DFT results

2H-WSe2 (P6_3/mmc), +1.5% (0001) biaxial strain / HSE06@PBE / calculated energy band gap: 1.25 eV; vs experiment: unstrained WSe2 (P63/mmc): band gap = 1.16 eV (single crystal, indirect, photocurrent spectroscopy)